Task: estimate the PBE0-D3(BJ)//ωB97X-D3(BJ) result for the gas-phase dissociative ionization e⁻ + CrO2(NH2)2 → CrO2(NH2) + NH2⁺ + 2 e⁻ (remark: not checked against measurements; the double hybrid and the other functionals disagree; a structure keeps a stray imaginary mode).
Answer: thermodynamic threshold (T = 0 K) 13.67 eV

Q: What does r²SCAN-D4//ωB97X-D3(BJ) give for the gas-phase ion-pair formation e⁻ + n-C5H12 → CH3CH2CH2CH2CH2⁺ (rearranged) + H⁻ + e⁻ (parent molecule: pentane) (remark: not checked against measurements)?
A: The thermodynamic threshold (T = 0 K) is 10.35 eV.

Task: estimate the ωB97M-V//ωB97X-D3(BJ) result for the gas-phase dissociative electron attachment e⁻ + BCl → B + Cl⁻ (remark: not checked against measurements).
Answer: thermodynamic threshold (T = 0 K) 1.75 eV

Task: estimate the PBE0-D3(BJ)//ωB97X-D3(BJ) result for the gas-phase electron–SiCl3I collision process yielding the SiCl3⁺ fragment ion, a neutral I atom and 2 free electrons (remark: not checked against measurements).
Answer: thermodynamic threshold (T = 0 K) 11.00 eV

Q: What does ωB97M-V//ωB97X-D3(BJ) give for the gas-phase ion-pair formation e⁻ + GeF4(OMe2) → GeF3(OMe2)⁺ + F⁻ + e⁻ (remark: not checked against measurements)?
A: The thermodynamic threshold (T = 0 K) is 8.89 eV.

Task: estimate the CCSD(T)//ωB97X-D3(BJ) result for the gas-phase reaction e + Pt(PF3) → PF3⁺ + Pt + 2e (remark: not checked against measurements; includes a large, rough spin-orbit shift; a ground state's spin is unsure).
Answer: thermodynamic threshold (T = 0 K) 14.36 eV

Q: What does CCSD(T)//ωB97X-D3(BJ) give for the gas-phase dissociative electron attachment e⁻ + AlMe(iPr) → AlMe + iPr⁻ (remark: not checked against measurements)?
A: The thermodynamic threshold (T = 0 K) is 1.63 eV.

Q: What does ωB97M-V//ωB97X-D3(BJ) give for the gas-phase dissociative electron attachment e⁻ + TaMeCl4 → TaMeCl3 + Cl⁻ (remark: not checked against measurements)?
A: The thermodynamic threshold (T = 0 K) is 0.18 eV.